First-principles data

ordered Cs₀.₅Rb₀.₅KPtTe₂ (C2), ε_biax = +1% in the (010) plane
functional: PET-OMat-S (machine-learned potential)
energy relative to the unstrained cell: 1.352 meV/atom
mean in-plane stress, positive in tension: 0.593 GPa